DFT results

[HSE06+D3] BiZnO₂Cl [P2₁/m, #11]: theoretical smallest direct band-gap energy Eg,dir = 5.13 eV, crystal density = 6.51 g/cm^3, energy relative to competing phases = 73 meV/atom
[DFT-PBE] La2Th5O13 [R-3m]: theoretical smallest direct band-gap energy Eg,dir = 4.13 eV
[DFT-HSE06] LaPaSe4 [P2/m]: theoretical smallest direct band-gap energy Eg,dir = 2.35 eV
[DFT-r2SCAN] barium niobium rhodium selenide Ba₂NbRhSe₆ [P3̄m1, #164]: theoretical smallest direct band-gap energy Eg,dir = 0.42 eV
[r2SCANh] cesium lithium sulfide CsLiS [P6₃/mmc, #194]: theoretical smallest direct band-gap energy Eg,dir = 3.33 eV, crystal density = 3.44 g/cm^3, energy relative to competing phases = 61 meV/atom
[DFT-HSE06] cesium cadmium phosphide CsCdP₇ [P321, #150]: theoretical smallest direct band-gap energy Eg,dir = 2.80 eV
[DFT-HSE06] sodium cadmium gold oxide NaCdAuO₂ [C2/m, #12]: theoretical smallest direct band-gap energy Eg,dir = 2.03 eV
[r2SCAN0] CsCl-type cesium fluoride [Pm3̄m, #221]: theoretical smallest direct band-gap energy Eg,dir = 9.20 eV, crystal density = 5.32 g/cm^3, energy relative to competing phases = 76 meV/atom [experimental value: CsF (Fm-3m): density = 4.64 g/cm³ (single crystal)]